Crystal & Space group & Case & Theory & ⁶⁹Ga nuclear quadrupole coupling eQV_zz/h [MHz] & Voronoi atomic spin population ρ [electrons] \\
\hline
wurtzite gallium mononitride & P6$_3$mc & lithium dopant on a gallium site next to a phosphorus dopant on a nitrogen site, charge -1, spin 1/2, about C3v symmetry, nucleus: Ga with 4 N at 1.89 to 1.97 Å, 3.62 Å from the atom with the most spin, mean of 6 alike & PBEsol on HSE06 geometries & -18.9 & -0.001 \\